With HSE, we obtain for CO2 in P42/mnm (at 6 GPa) (remark: doubtful: it includes the strain energy of another functional's geometry) an enthalpy with the Cmce phase taken as zero of -0.440 meV/atom. Calculations on CSe2 in P42/mnm, tetragonal (at 0.5 GPa, starting from the P42/mnm structure) with HSE06+D3 yield an enthalpy with the Cmce phase taken as zero of 19.01 meV/atom.